DFT results

- MoSi2 [#139], F trapped at a vacancy of Si: r2SCAN (remark: not checked against measurements) base-10 logarithm of the number of vacancies per host atom needed to bind half of the fluorine atoms at 100 °C -57.1, base-10 logarithm of the number of vacancies per host atom needed to bind half of the fluorine atoms at 400 °C -31.8, base-10 logarithm of the number of vacancies per host atom needed to bind half of the fluorine atoms at 800 °C -20.0